- InSnBi intermetallic (space group R3m): r2SCAN+rVV10 density of states at the Fermi energy including spin-orbit interaction 0.45 per eV per atom
- LaNi$_2$PN (space group Cmcm): DFT (r2SCAN) average volume of lanthanum atoms by Bader partitioning 17.9 Å3, average volume of nickel atoms by Bader partitioning 11.3 Å3, average volume of phosphorus atoms by Bader partitioning 16.3 Å3, average volume of nitrogen atoms by Bader partitioning 11.9 Å3
- MgHfZrCu intermetallic (space group P4mm): DFT (r2SCAN) 450 nm reflectance 60 %, 550 nm reflectance 57 %, 633 nm reflectance 61 %, 650 nm reflectance 61 %
- iron aluminum germanide Fe$_4$AlGe (space group Pmc2$_1$): DFT (r2SCAN) ⟨q$_{Bader}$⟩(Fe) -0.25 e, ⟨q$_{Bader}$⟩(Al) 1.49 e, ⟨q$_{Bader}$⟩(Ge) -0.49 e
- francium potassium fluoride Fr$_4$KF$_5$ (space group I4/m): DFT (r2SCAN) electron density-of-states effective mass 0.36 m_e, conduction band effective density of states N$_c$ at 300 K 5.5e+18 cm⁻³, splitting between the lowest and second-lowest conduction bands 1.88 eV, hole effective mass 2.5 m_e, m*$_{DOS}$,h 6.3 m_e, N$_v$ at 300 K 3.9e+20 cm⁻³
- TlAc(BO$_3$)$_2$ (space group C2/c): DFT (r2SCAN) electron density-of-states effective mass 0.49 m_e, conduction band effective density of states N$_c$ at 300 K 8.7e+18 cm⁻³, splitting between the lowest and second-lowest conduction bands 1.59 eV, hole effective mass 2.9 m_e, m*$_{DOS}$,h 4.9 m_e, N$_v$ at 300 K 2.7e+20 cm⁻³
- MgNiFeO(PO$_4$)$_2$ (space group Pnma): r2SCAN+U magnitude of the Ni quadrupole coupling constant 17.2 MHz, Ni NQR frequency ν$_{NQR}$ (highest line) 8.99 MHz, V$_{zz}$ at the Fe nucleus -1.71 ×10²¹ V/m², asymmetry parameter of the electric field gradient at Fe 0.83
- Ca$_3$Ir$_2$Ga$_3$ intermetallic (space group Pnma): DFT (r2SCAN) K$_0$ 74 GPa
- titanium iridium selenide TiIrSe$_4$ (space group C2/m): r2SCAN+rVV10 interband contribution to ε$_2$ at 0.5 eV 8.4, interband contribution to ε$_2$ at 0.75 eV 21, interband contribution to ε$_2$ at 1 eV 9.2, interband contribution to ε$_2$ at 1.25 eV 17, interband contribution to ε$_2$ at 1.5 eV 10, interband contribution to ε$_2$ at 2 eV 13
- Hf$_6$CO (space group C2/m): DFT (r2SCAN) absorption cross section per unit volume of a small sphere in water from 400 to 700 nm 16 μm²/μm³, absorption cross section per unit volume of a small sphere in water from 700 to 1350 nm 5.4 μm²/μm³
- cerium rhodium silicide CeRh$_2$Si (space group Cmcm): DFT (r2SCAN) average volume of cerium atoms by Bader partitioning 19.6 Å3, average volume of rhodium atoms by Bader partitioning 20.7 Å3, average volume of silicon atoms by Bader partitioning 12.0 Å3
- WRh$_6$Pt intermetallic (space group C2/m): DFT (r2SCAN) K$_0$ 287 GPa
- ZrOTe (space group P4/nmm): r2SCAN+rVV10 hydrostatic pressure coefficient of the energy gap -28.8 meV/GPa, calculated hydrostatic deformation potential of the gap (dE_g/dlnV) 1.11 eV, calculated rate of change of the minimum vertical gap with the natural logarithm of volume 1.93 eV, bulk modulus of elasticity 38.8 GPa
- BaRu2O8 (space group C2/m), 99Ru Mössbauer spectrum: DFT (r2SCAN) Ru Mössbauer isomer shift with respect to ruthenium metal 0.75 mm/s, eQV_zz(Ru) -0.53 mm/s, V$_{zz}$ at the Ru nucleus -6.78 ×10²¹ V/m², asymmetry parameter of the electric field gradient at Ru 0.56
- Ca$_2$Mg$_5$Ag$_4$ intermetallic (space group Fmmm): DFT (r2SCAN) Ca 3d contribution to N(E$_F$) in states per eV per Ca atom 0.62, Ag 4d contribution to N(E$_F$) in states per eV per Ag atom 0.024
- BaEr$_2$Si$_3$O$_{10}$ (space group P2$_1$/m): DFT (r2SCAN) electron effective mass 0.47 m_e